{"formula": "ordered Mg0.5Hg0.5S", "sg": "Pmmn", "xc": "DFT (PBEsol)", "formation energy [eV/atom]": -0.71}
{"formula": "AsNbP", "sg": "C2/m", "xc": "r2SCAN meta-GGA", "formation energy [eV/atom]": -0.68}
{"formula": "ordered AgAlSe0.5S1.5", "sg": "C2", "xc": "SevenNet-0+D3(BJ) (machine-learned potential)", "formation energy [eV/atom]": -0.76}
{"formula": "caesium orthovanadate", "sg": "Imm2", "xc": "HSE06 hybrid DFT", "volume [Å³/atom]": 24.4}